DFT results

ordered W0.5Mo0.5Te1.5Se0.5 (space group P-6m2) by r2SCAN+rVV10 => first-order pressure coefficient of the electronic gap 39.5 meV/GPa, calculated derivative of the band gap with respect to ln V -1.40 eV, calculated a_V (lowest direct gap) -1.40 eV, incompressibility K 35.4 GPa
ordered BeSn0.5Ge0.5P2 (space group I-4) by r²SCAN => first-order pressure coefficient of the electronic gap -21.9 meV/GPa, calculated derivative of the band gap with respect to ln V 1.85 eV, calculated a_V (lowest direct gap) 2.13 eV, incompressibility K 84.3 GPa
K2PdC2 (space group P-3m1) by r²SCAN => first-order pressure coefficient of the electronic gap 35.4 meV/GPa, calculated derivative of the band gap with respect to ln V -0.99 eV, calculated a_V (lowest direct gap) -1.05 eV, incompressibility K 28.1 GPa
Sr2SnO(PO4)2 (space group C2/c) by r²SCAN => first-order pressure coefficient of the electronic gap 75.1 meV/GPa, calculated derivative of the band gap with respect to ln V -7.68 eV, calculated a_V (lowest direct gap) -7.78 eV, incompressibility K 102 GPa
RbK2Tl3Cl6 (space group C2/m) by r2SCAN+rVV10 => first-order pressure coefficient of the electronic gap -33.0 meV/GPa, calculated derivative of the band gap with respect to ln V 0.73 eV, calculated a_V (lowest direct gap) 0.73 eV, incompressibility K 22.1 GPa
TiWO4 (space group P2/m) by r2SCAN+U => first-order pressure coefficient of the electronic gap -6.3 meV/GPa, calculated derivative of the band gap with respect to ln V 1.52 eV, calculated a_V (lowest direct gap) 1.37 eV, volume dependence of the magnetic moment, ∂ln m/∂ln V 0.58, incompressibility K 242 GPa
Pb2TmSbO6 (space group C2/c) by r²SCAN (remark: 4f levels left out) => first-order pressure coefficient of the electronic gap -17.7 meV/GPa, calculated derivative of the band gap with respect to ln V 2.22 eV, calculated a_V (lowest direct gap) 2.22 eV, incompressibility K 126 GPa
BaLaCuTe3 (space group Cmcm) by r2SCAN+rVV10 => first-order pressure coefficient of the electronic gap -43.5 meV/GPa, calculated derivative of the band gap with respect to ln V 1.63 eV, calculated a_V (lowest direct gap) 0.46 eV, incompressibility K 37.4 GPa